Calculated properties

| Compound | Symmetry | Case | Theory | Remark | Nearest H–Ir separation [angstrom] | Nearest H–Al separation [angstrom] | d(H–nearest ideal Ir site) [angstrom] |
|---|---|---|---|---|---|---|---|
| IrAl | Pm-3m | interstitial H, most stable site, H next to 2 Ir and 4 Al | r²SCAN | the real crystal is probably full of vacancies, unlike this ideal one | 1.69 | 2.12 | 1.50 |